[PBEsol on HSE06 geometries] α-quartz SiO2 [P3_221], nearest-neighbor Sn_Si–Sn_Si pair, charge -1, spin 1/2, about C1 symmetry, nucleus: Si with 4 O at 1.59 to 1.62 Å, 4.89 Å from the atom with the most spin (remark: a lower, rearranged state exists): net spin on the atom (in its Voronoi cell) = 0.006 electrons
[PBEsol on HSE06 geometries] monoclinic HfO2 [P2_1/c], Te_O, charge +1, spin 1/2, on the O site with 3 Hf at a mean 2.08 Å, about C1 symmetry, nucleus: Te with 2 O at 2.43 to 2.63 Å and 4 Hf at 2.58 to 2.93 Å, part of the defect and with the most spin (remark: this charge is never the stable one): net spin on the atom (in its Voronoi cell) = 0.417 electrons